{"compound": "rock-salt barium oxide", "space_group": "Fm3̄m", "measured": "bulk modulus 72 GPa (rock salt, 280 K, adiabatic, Hill average of single-crystal constants, ultrasonic pulse)", "method": "DFT-PBEsol", "bulk modulus [GPa]": 78}
{"compound": "ordered Sn₀.₅Ge₀.₅S", "space_group": "Pm", "method": "rVV10", "formation energy [eV per atom]": -0.5}
{"compound": "AlCoRuTa", "space_group": "P4mm", "system": "at 6 GPa", "method": "MACE-MPA-0 (machine-learned potential)", "lowest optical phonon at the zone centre (negative if imaginary) [cm⁻¹]": 140.2}
{"compound": "Co₂Ni₂RuSi₁₀", "space_group": "I4mm", "system": "at 12 GPa", "method": "DFT-r2SCAN", "density of states within about 0.4 eV of the Fermi level [states/eV per atom]": 0.240}